tetragonal Ca4 Se5 Y1 in I4/m by r2SCAN+rVV10 -> average QTAIM charge of Ca 1.46 e, average QTAIM charge of Y 1.85 e, average QTAIM charge of Se -1.53 e
La6FeBr10 in P41 by r2SCAN+rVV10 -> average QTAIM charge of La 1.55 e, average QTAIM charge of Fe -1.85 e, average QTAIM charge of Br -0.74 e
monoclinic Cs2 Mo3 O12 Zr1 in C2/c by r²SCAN -> average QTAIM charge of Cs 0.92 e, average QTAIM charge of Zr 2.76 e, average QTAIM charge of Mo 2.72 e, average QTAIM charge of O -1.06 e
tetragonal Bi1 Sn4 Te3 in I4/mmm by r2SCAN+rVV10 -> average QTAIM charge of Bi -0.28 e, average QTAIM charge of Sn 0.56 e, average QTAIM charge of Te -0.66 e
tetragonal Ag2 Cd1 Ge1 O4 in I-4 by r²SCAN -> average QTAIM charge of Ag 0.64 e, average QTAIM charge of Cd 1.25 e, average QTAIM charge of Ge 2.40 e, average QTAIM charge of O -1.23 e
HfZr3Co8 in R3m by r²SCAN -> average QTAIM charge of Hf 1.40 e, average QTAIM charge of Zr 1.41 e, average QTAIM charge of Co -0.71 e
C15H7BBr4F2N2 in C2/c by r2SCAN+rVV10 -> average QTAIM charge of C 0.11 e, average QTAIM charge of H 0.08 e, average QTAIM charge of B 2.43 e, average QTAIM charge of N -1.50 e, average QTAIM charge of Br 0.00 e, average QTAIM charge of F -0.86 e
U3Bi4 in I-43d by r2SCAN+rVV10 -> average QTAIM charge of U 1.40 e, average QTAIM charge of Bi -1.05 e
Tm2Co3Si5 in C2/c by r²SCAN -> average QTAIM charge of Tm 1.61 e, average QTAIM charge of Co -0.81 e, average QTAIM charge of Si -0.16 e
Zr4AuC2P in P-6m2 by r²SCAN -> average QTAIM charge of Zr 1.81 e, average QTAIM charge of Au -1.38 e, average QTAIM charge of C -2.14 e, average QTAIM charge of P -1.57 e
monoclinic Au2 Ba1 Ga3 in C2/m by r²SCAN -> average QTAIM charge of Ba 1.29 e, average QTAIM charge of Au -1.07 e, average QTAIM charge of Ga 0.28 e
tetragonal Co9 Ni1 V2 in P4/mmm by r²SCAN -> average QTAIM charge of V 1.08 e, average QTAIM charge of Co -0.22 e, average QTAIM charge of Ni -0.18 e
tetragonal Al2 Au7 Zn1 in I4/mmm by r²SCAN -> average QTAIM charge of Au -0.70 e, average QTAIM charge of Zn 0.70 e, average QTAIM charge of Al 2.08 e
orthorhombic O5 Pu1 Te1 in Pbcm by r2SCAN+rVV10 -> average QTAIM charge of Pu 2.78 e, average QTAIM charge of Te 2.49 e, average QTAIM charge of O -1.05 e
orthorhombic Al9 Ir4 Sc11 in Cmmm by r²SCAN -> average QTAIM charge of Sc 1.44 e, average QTAIM charge of Ir -2.66 e, average QTAIM charge of Al -0.58 e
monoclinic Ca1 Ce2 Rb3 Se6 in C2/m by r2SCAN+rVV10 -> average QTAIM charge of Rb 0.79 e, average QTAIM charge of Ca 1.51 e, average QTAIM charge of Ce 1.87 e, average QTAIM charge of Se -1.27 e
tetragonal Al1 Mn4 Ti3 in P4/mmm by r²SCAN -> average QTAIM charge of Ti 1.05 e, average QTAIM charge of Mn -0.88 e, average QTAIM charge of Al 0.38 e
orthorhombic Rh1 Ti2 Zr1 in Immm by r²SCAN -> average QTAIM charge of Zr 0.92 e, average QTAIM charge of Ti 0.62 e, average QTAIM charge of Rh -2.16 e
cubic Ir4 La1 Mg1 in F-43m by r²SCAN -> average QTAIM charge of La 1.51 e, average QTAIM charge of Mg 1.64 e, average QTAIM charge of Ir -0.79 e
monoclinic As1 Rh2 Sr2 in C2/c by r²SCAN -> average QTAIM charge of Sr 1.30 e, average QTAIM charge of Rh -1.00 e, average QTAIM charge of As -0.60 e
monoclinic Ag1 La1 S3 Sr1 in C2/m by r2SCAN+rVV10 -> average QTAIM charge of Ag 0.35 e, average QTAIM charge of Sr 1.55 e, average QTAIM charge of La 1.89 e, average QTAIM charge of S -1.27 e
monoclinic Cs1 I4 Ni1 Rb1 in P2₁/m by r2SCAN+U+rVV10 -> average QTAIM charge of Cs 0.84 e, average QTAIM charge of Rb 0.83 e, average QTAIM charge of Ni 0.74 e, average QTAIM charge of I -0.60 e
monoclinic Ca1 F4 Mn1 in C2/c by r2SCAN+U -> average QTAIM charge of Ca 1.70 e, average QTAIM charge of Mn 1.65 e, average QTAIM charge of F -0.84 e
tetragonal Pd4 Sb4 Ti1 Zr2 in I-42m by r²SCAN -> average QTAIM charge of Zr 1.68 e, average QTAIM charge of Ti 1.51 e, average QTAIM charge of Pd -1.00 e, average QTAIM charge of Sb -0.22 e
orthorhombic Si1 Ti1 V1 in Pnma by r²SCAN -> average QTAIM charge of Ti 1.26 e, average QTAIM charge of V 0.49 e, average QTAIM charge of Si -1.75 e
C8H9NO9Zn in P-1 by r2SCAN+rVV10 -> average QTAIM charge of N 0.35 e, average QTAIM charge of H 0.46 e, average QTAIM charge of Zn 1.47 e, average QTAIM charge of C 0.48 e, average QTAIM charge of O -1.09 e
orthorhombic Fe1 Ni2 Zn1 in Pmmm by r²SCAN -> average QTAIM charge of Fe 0.40 e, average QTAIM charge of Ni -0.29 e, average QTAIM charge of Zn 0.19 e
Cs4MnBr6 in R-3c by r2SCAN+U+rVV10 -> average QTAIM charge of Cs 0.84 e, average QTAIM charge of Mn 1.36 e, average QTAIM charge of Br -0.79 e
orthorhombic La3 Sn2 Zn1 in Pnma by r²SCAN -> average QTAIM charge of La 1.29 e, average QTAIM charge of Zn -0.69 e, average QTAIM charge of Sn -1.59 e
monoclinic Ag1 Rb2 Se8 U3 in Cm by r2SCAN+rVV10 -> average QTAIM charge of Rb 0.83 e, average QTAIM charge of Ag 0.39 e, average QTAIM charge of U 1.99 e, average QTAIM charge of Se -1.00 e
monoclinic C1 Er2 Fe2 Si2 in C2/m by r²SCAN -> average QTAIM charge of Er 1.65 e, average QTAIM charge of Fe -0.17 e, average QTAIM charge of Si -0.74 e, average QTAIM charge of C -1.48 e
monoclinic Ge1 Ni1 P1 in P2₁/c by r²SCAN -> average QTAIM charge of Ni -0.03 e, average QTAIM charge of Ge 0.41 e, average QTAIM charge of P -0.37 e